First-principles data

Crystal	System	Method	Remark	Decimal log of the ratio of uptake rates on oxidized Cu and on SiO2 at 250 °C
Cu2O(100) representing native copper oxide (bridging OH density 5.6 nm⁻²) versus a-SiO2 (OH density 4.1 nm⁻²)	initial uptake of MoCl5 after the inhibitor ethanol (100 Pa; a layer with a one-molecule gap in each cell wherever it stays), P_prec = 10 Pa	transition-state theory on r2SCAN+rVV10 (no better than guessing on published processes)	this method missed its lab check on sticking probabilities; first steps on ideal surfaces, not a film's selectivity; one patch of a glass that a learned potential made; the slab has a lower form; this approach missed its lab check on selectivity; uptake on oxidised Cu is rough	1.0